Calculated properties

[DD-PBE0 on HSE06 geometries] Si, Zn-H pair (Zn(Si)–Hᵢ), charge 0, spin 1/2, about C1 symmetry, nucleus: Si with 4 Si at 2.36 to 2.37 Å, 7.77 Å from the atom with the most spin (remark: probably depends on the cell's size): net unpaired spin inside the atomic Voronoi polyhedron = 0.024 electrons